First-principles data

Formula, Space group, Case, experiment, Functional, Remark, Result
Co-Ni compound CoNi₃, "I4/mmm, No. 139", -, "CoNi3 (Fm-3m): ordered moment 1.9 μB (for Co, neutron diffraction)", r2SCAN-L, -, "near-Fermi-level density of states (DOS, window half-width ≈ 0.2 eV) 1.203 states/eV per atom; spin polarization ratio near the Fermi energy -74.55 %; largest single-site spin moment (m_max) 1.760 μB"
SrGeS₃, "Pm-3m, No. 221", -, -, DFT-PBEsol, -, "near-Fermi-level density of states (DOS, window half-width ≈ 0.2 eV) 0.456 states/eV per atom; Hill-averaged shear modulus G_H 31.84 GPa; Hill-averaged Young's modulus 82.71 GPa; C11 125.6 GPa; C12 39.98 GPa; C44 26.07 GPa"
HfTi3C3Si, R3m, "+1% uniaxial strain along [0001], other dimensions held", -, SOGGA, -, "near-Fermi-level density of states (DOS, window half-width ≈ 0.2 eV) 0.309 states/eV per atom"
TiMoS4, P-6m2, -, -, r2SCAN+D3(BJ), -, "near-Fermi-level density of states (DOS, window half-width ≈ 0.2 eV) 0.268 states/eV per atom"
Co4Fe3Ni, P-4m2, -, -, DFT (LDA), doubtful, "near-Fermi-level density of states (DOS, window half-width ≈ 0.2 eV) 1.563 states/eV per atom; spin polarization ratio near the Fermi energy 11.95 %; largest single-site spin moment (m_max) 1.827 μB; E_MAE (easy axis > 0) -0.014 meV atom⁻¹; MAE per unit volume (positive for easy-axis anisotropy) -0.228 MJ/m³; orbital magnetic moment of the most magnetic element 0.050 μB"
Pd-Au-Sn compound PdAuSn₂, "P-3m1, No. 164", at p = 2 GPa, -, OFR2, -, "near-Fermi-level density of states (DOS, window half-width ≈ 0.2 eV) 0.336 states/eV per atom; mean Fermi velocity ⟨v_F⟩ 9.726 10⁵ m/s"
Rh-Ni-Cu-Al compound Rh₂NiCuAl₄, "Amm2, No. 38", at p = 20 GPa, -, r2SCAN+rVV10+SOC, -, "near-Fermi-level density of states (DOS, window half-width ≈ 0.2 eV) 0.336 states/eV per atom"
Ru-Al compound RuAl₅, "P-3m1, No. 164", -, -, rSCAN, -, "near-Fermi-level density of states (DOS, window half-width ≈ 0.2 eV) 0.416 states/eV per atom"
ordered Ge₁.₅Si₁.₅C, "Pm, No. 6", +0.5% isotropic strain within the (001) plane, -, DFT-r2SCAN, -, "near-Fermi-level density of states (DOS, window half-width ≈ 0.2 eV) 0.126 states/eV per atom; energy relative to the unstrained structure 0.533 meV atom⁻¹; average of the two in-plane principal stresses (tension taken as positive) 1.150 GPa"
La-Pt-Pd-Ga compound LaPtPd₂Ga₂, "Cmmm, No. 65", "under biaxial strain of -3.6% in the (010) plane, other dimensions fixed", -, DFT-PBEsol, -, "near-Fermi-level density of states (DOS, window half-width ≈ 0.2 eV) 0.446 states/eV per atom; energy relative to the unstrained structure 55.80 meV atom⁻¹; average of the two in-plane principal stresses (tension taken as positive) -15.16 GPa"
Nb5Ir, C2/m, -, -, DFT-r2SCAN, -, "near-Fermi-level density of states (DOS, window half-width ≈ 0.2 eV) 0.550 states/eV per atom; Hill-averaged shear modulus G_H 76.01 GPa; Hill-averaged Young's modulus 203.4 GPa; ν (Hill average) 0.338; aggregate compressional wave velocity V_P 5.435 km s⁻¹; transverse sound velocity v_t of the polycrystalline aggregate 2.687 km s⁻¹"
Hf-Co-Ni-Al compound HfCo₂Ni₂Al₃, "P-4m2, No. 115", keeping the HfCo₂Ni₂Ga₃ lattice, -, TASK, -, "near-Fermi-level density of states (DOS, window half-width ≈ 0.2 eV) 0.675 states/eV per atom"
Pb₃HgTe₄ (lead mercury telluride), "P4/mmm, No. 123", -, -, DFT (LDA), "doubtful: the average over energy may be far from the value at the Fermi level itself, and can even change the other way", "near-Fermi-level density of states (DOS, window half-width ≈ 0.2 eV) 0.348 states/eV per atom"
Ti-W compound Ti₄W₅, "P-3m1, No. 164", +1% isotropic strain within the (10-10) plane, -, DFT-PBEsol, -, "near-Fermi-level density of states (DOS, window half-width ≈ 0.2 eV) 1.356 states/eV per atom; energy relative to the unstrained structure 2.281 meV atom⁻¹; average of the two in-plane principal stresses (tension taken as positive) 2.501 GPa"
RuCo2NiAl4, P4/mmm, +2.4% biaxial strain in the (100) plane, -, DFT-PBEsol, -, "near-Fermi-level density of states (DOS, window half-width ≈ 0.2 eV) 0.483 states/eV per atom; largest single-site spin moment (m_max) 0.169 μB; energy relative to the unstrained structure 13.09 meV atom⁻¹; average of the two in-plane principal stresses (tension taken as positive) 7.259 GPa"
Ta-Au compound Ta₂Au₃, "I4/mmm, No. 139", -, -, DFT-PBEsol, -, "near-Fermi-level density of states (DOS, window half-width ≈ 0.2 eV) 0.583 states/eV per atom"